DFT results

Calculations on a 2D form of Li3ScGa2S6 with HSE06 hybrid DFT yield an ionization potential of 7.63 eV.

With DFT-LDA, we obtain for a 2D form of AlNbAs2Br2 (+0.8% equibiaxial in-plane strain) (remark: doubtful) an ionization potential of 5.69 eV.

With PBE+D3, we obtain for a 2D form of GaSe (gallium selenide) (-1.5% in-plane uniaxial strain perpendicular to the shortest lattice vector) an ionization potential of 5.83 eV.

With DFT (PBE), we obtain for a sheet of As2Se3 (-1.6% uniaxial strain along a shortest lattice vector) an ionization potential of 4.91 eV.

With DFT (PBE), we obtain for a 2D form of PtS2 (platinum disulfide) an ionization potential of 6.36 eV.

With r2SCAN meta-GGA, we obtain for a sheet of CuZn2I6 an ionization potential of 5.71 eV.

With HSE06 hybrid DFT, we obtain for a sheet of GeBi2Te4 (+1.5% biaxial strain in its plane) (remark: doubtful) an ionization potential of 5.70 eV.

Calculations on a sheet of Sn3GeSSe7 (+2% biaxial strain in its plane) with DFT (PBEsol) (remark: doubtful) yield an ionization potential of 6.10 eV.

Calculations on a sheet of MoSeTe (-2.4% biaxial strain in its plane) with r2SCAN meta-GGA (remark: doubtful) yield an ionization potential of 5.66 eV.

With PBE0@PBE, we obtain for a sheet of W2MoS3Se3 (+2% biaxial strain in its plane) (remark: doubtful) an ionization potential of 5.91 eV.

With r2SCAN meta-GGA, we obtain for a 2D form of SnAsSe3 (+4.8% in-plane uniaxial strain perpendicular to the shortest lattice vector) an ionization potential of 5.34 eV.

With MS2, we obtain for a 2D form of Mo4Se7S (-1% equibiaxial in-plane strain) (remark: doubtful) an ionization potential of 5.38 eV.

Calculations on a 2D form of GeSe (germanium selenide) (+2% equibiaxial in-plane strain) with DFT-LDA yield an ionization potential of 4.70 eV.

With PBE+D3(BJ), we obtain for a sheet of GaTeCl an ionization potential of 6.65 eV.

With SCAN, we obtain for a 2D form of Sn4S5Se3 (+1% in-plane uniaxial strain perpendicular to the shortest lattice vector) (remark: doubtful) an ionization potential of 6.39 eV.

Calculations on a sheet of W2S3Se (+1.5% uniaxial strain along a shortest lattice vector) with r2SCAN meta-GGA (remark: doubtful) yield an ionization potential of 5.52 eV.

With DFT (PBE), we obtain for a 2D form of AgInI2 (-0.8% uniaxial strain along the shortest lattice vector) an ionization potential of 5.56 eV.

Calculations on a 2D form of InGaS2 with PBEsol+D3 (remark: doubtful) yield an ionization potential of 6.50 eV.

With HSE06 hybrid DFT, we obtain for a 2D form of HfTiS4 an ionization potential of 6.66 eV.

Calculations on a 2D form of Hf2S2SeTe (+1.2% equibiaxial in-plane strain) with DFT (PBEsol) yield an ionization potential of 4.93 eV.

With PBE+D3(BJ), we obtain for a 2D form of CuTe2I an ionization potential of 5.05 eV.

Calculations on a 2D form of BiSb3Se3Te3 (+3% in-plane uniaxial strain perpendicular to the shortest lattice vector) with DFT (PBEsol) (remark: doubtful) yield an ionization potential of 5.51 eV.

With DFT (PBE), we obtain for a 2D form of ZrTiSn2S8 (+0.75% equibiaxial in-plane strain) an ionization potential of 6.92 eV.

Calculations on a 2D form of MnCl2 (manganese chloride) with DFT (PBE) yield an ionization potential of 6.37 eV.